Cu_Al (q = 0) (next to 9 Al and 3 Cu) in TiCuAl2 (space group P1) (36-atom supercell, referenced to the pure elements) was studied in HSE06 (remark: doubtful: it includes the strain energy of another functional's geometry), where its formation enthalpy equals 0.32 eV.
Within PBEsol, the (110) facet of CaO4 (space group P2/m) (9.1 Å thick layer) is found to have a workfunction of 5.09 eV.